AlN(0001), with three F for every four top Al atoms, surface Al atom (bonded to F and 3 N; 1.7 Å below the adsorbate-free surface's top heavy atom; one of 2 alike) beside reacted HBr (split into Br (on Al) and H (on F)), coverage 1.00 per nm²
functional: r²SCAN on r²SCAN+rVV10 geometries
remark: the slab has an unscreened polarization field; other products may be lower
net Bader charge of the aluminum atom in the ground state: 2.43 e
Bader charge on core-ionised Al, counting the hole's positive charge: 2.78 e

alpha-Al2O3 [R-3c], Ga on Al's site next to a vacancy of O, charge -2, atom: Al with 5 O at 1.87 to 2.11 Å and 1 Ga at 2.33 Å, 2.3 Å from the defect
functional: DFT-r2SCAN
net Bader charge on Al in the ground state: 2.31 e
change in Al Bader charge relative to the perfect crystal: -0.21 e